[DFT (PBEsol)] YbPdTl [P-62m, no. 189]: thermal pressure coefficient at 300 K (PBEsol) = 3.40 MPa/K
[DFT (PBEsol)] LaRuSi3 [I4mm, no. 107]: thermal pressure coefficient at 300 K (PBEsol) = 3.15 MPa/K
[DFT (PBEsol)] ZrRuSb [F-43m, no. 216]: thermal pressure coefficient at 300 K (PBEsol) = 3.53 MPa/K, magnitude of the PBEsol isochoric thermal pressure coefficient γ_V at 300 K = 3.53 MPa/K
[DFT (PBEsol)] AlB2-type ScB2: thermal pressure coefficient at 300 K (PBEsol) = 3.41 MPa/K
[DFT (PBEsol)] calcium-intercalated graphite (CaC6): thermal pressure coefficient at 300 K (PBEsol) = 1.97 MPa/K
[DFT (PBEsol)] inverse perovskite Ba3PbO [Pm-3m]: thermal pressure coefficient at 300 K (PBEsol) = 1.98 MPa/K, (∂T/∂P)_S at 300 K from PBEsol = 11.9 K/GPa
[DFT (PBEsol)] NbPS [Immm, no. 71]: thermal pressure coefficient at 300 K (PBEsol) = 3.21 MPa/K
[DFT (PBEsol)] SrPtP [P63/mmc, no. 194]: thermal pressure coefficient at 300 K (PBEsol) = 2.68 MPa/K
[DFT (PBEsol)] TaCoSb [F-43m]: thermal pressure coefficient at 300 K (PBEsol) = 5.07 MPa/K, magnitude of the PBEsol mean coefficient of linear thermal expansion α_L at 300 K = 9.4 ppm/K
[DFT (PBEsol)] LaAlSi [I41md]: thermal pressure coefficient at 300 K (PBEsol) = 2.46 MPa/K
[DFT (PBEsol)] NdRe2Si2 [Imma]: thermal pressure coefficient at 300 K (PBEsol) = 2.88 MPa/K, magnitude of the PBEsol mean coefficient of linear thermal expansion α_L at 300 K = 6.4 ppm/K
[DFT (PBEsol)] PtO [P42/mmc, no. 131]: thermal pressure coefficient at 300 K (PBEsol) = 3.13 MPa/K, magnitude of the PBEsol mean coefficient of linear thermal expansion α_L at 300 K = 5.2 ppm/K